[PBE] Sr₂ZrRuO₆ (space group C2/m), +2% uniaxial deformation along [100]: cell parameter a = 10.09 angstrom, b = 5.690 angstrom, length of lattice vector c = 5.778 angstrom, ρ_calc = 5.758 g/cm^3, ⟨d_NN⟩ = 2.126 angstrom, min. O–1NN distance = 2.001 angstrom
[PBE] Lu4Fe13C4 (space group Cmmm): cell parameter a = 11.79 angstrom, b = 11.98 angstrom, length of lattice vector c = 3.863 angstrom
[PBE] MoSn₃S₈ (space group R-3m), biaxially strained by -3.6% in the (11-20) plane: cell parameter a = 7.343 angstrom, length of lattice vector c = 17.17 angstrom, ρ_calc = 4.272 g/cm^3, ⟨d_NN⟩ = 2.495 angstrom, min. Mo–1NN distance = 2.428 angstrom, longest Mo–neighbour distance in the first coordination sphere = 2.446 angstrom
[PBE] TaNb₂CN₂ (space group P3m1): cell parameter a = 2.990 angstrom, length of lattice vector c = 8.625 angstrom, ρ_calc = 10.12 g/cm^3, ⟨d_NN⟩ = 2.232 angstrom
[PBE] Fe₄Co₃ (space group R3), at p = 5 GPa: cell parameter a = 6.643 angstrom, length of lattice vector c = 6.130 angstrom, ρ_calc = 8.510 g/cm^3, ⟨d_NN⟩ = 2.473 angstrom, min. Fe–1NN distance = 2.473 angstrom, longest Fe–neighbour distance in the first coordination sphere = 2.551 angstrom
[PBE+D3(BJ)] Al4Se3Te3 (space group P2/m), -1% biaxial strain in the (001) plane: cell parameter a = 6.564 angstrom, b = 3.727 angstrom, length of lattice vector c = 9.699 angstrom, ρ_calc = 5.094 g/cm^3, ⟨d_NN⟩ = 2.561 angstrom, min. Se–1NN distance = 2.439 angstrom
[PBE] HfZrTi₂Si₈ (space group Cm), biaxially strained by +0.8% in the (001) plane: cell parameter a = 7.290 angstrom, b = 7.305 angstrom, length of lattice vector c = 7.283 angstrom, ρ_calc = 5.219 g/cm^3, ⟨d_NN⟩ = 2.554 angstrom, min. Si–1NN distance = 2.419 angstrom
[PBE+U] CaYVO₄ (space group Cmcm): cell parameter a = 5.412 angstrom, b = 12.03 angstrom, length of lattice vector c = 5.451 angstrom
[PBEsol] In₂AuGaP₄ (space group Pmm2): cell parameter a = 4.030 angstrom, b = 8.202 angstrom, length of lattice vector c = 5.511 angstrom, ρ_calc = 5.653 g/cm^3, ⟨d_NN⟩ = 2.405 angstrom, min. Ga–1NN distance = 2.352 angstrom
[PBE+D3(BJ)] ordered In₀.₇₅Ga₀.₂₅Se (space group P3m1), +2% uniaxial deformation along [11-20]: cell parameter a = 3.967 angstrom, length of lattice vector c = 16.52 angstrom, ρ_calc = 5.319 g/cm^3, ⟨d_NN⟩ = 2.616 angstrom, min. In–1NN distance = 2.628 angstrom, longest In–neighbour distance in the first coordination sphere = 2.791 angstrom
[PBEsol] antiperovskite Mn₃GaC (space group Pm-3m): cell parameter a = 3.762 angstrom, ρ_calc = 7.688 g/cm^3, ⟨d_NN⟩ = 2.037 angstrom [measured: a = 3.895 Å (antiperovskite)]
[PBE] SrAl₂ZrO₆ (space group I-42m): cell parameter a = 5.261 angstrom, length of lattice vector c = 7.540 angstrom, ρ_calc = 5.232 g/cm^3, ⟨d_NN⟩ = 1.996 angstrom